Simulation summary

We ran DFT-PBE on orthorhombic TaW2 (Fmmm) (under uniaxial strain of -0.75% in the [010] direction) and found that its V/N is 16.7 Å³/atom.

When monoclinic RuTaNbO6 (C2/m) is calculated with DFT-PBEsol, the V/N is 11.3 Å³/atom.